Simulation summary

1. F-covered monoclinic HfO2(-111), 18.3 F atoms/nm², reaction Hf(tfac)2* + F* + Htfac(g) → Hf(tfac)3* + HF(g) (tfac = trifluoroacetylacetonate) at a top Hf atom (originally bonded to 6 F; already out on the surface, 6.3 Å from its lattice site), in a rebuilt form of the surface, 1.31 nm² cell: rev-vdW-DF2//r²SCAN+rVV10 (remark: not checked against measurements; a state may be metastable; crowded by its periodic images; the surface has many rebuilt forms, and lower ones may exist; the surface is metastable, as it has a lower form) ΔE_rxn for the ligand-uptake step 0.66 eV
2. bare Cu2O(111), surface Cu atom (bonded to O, and to Cl of the adsorbate; 0.6 Å below the adsorbate-free surface's top heavy atom) beside intact adsorbed SiMe3Cl, coverage 0.81 per nm²: PBEsol ΔSCF on r²SCAN+rVV10 geometries (remark: its lab check passed, but had no case like this; another termination may be more stable; the surface is metastable, as it has a lower form; includes a rearrangement of the slab; at best metastable, as a reacted form is lower; less sure for a transition metal in a compound) ΔEB(Cu 2p3/2) relative to the substrate line 0.34 eV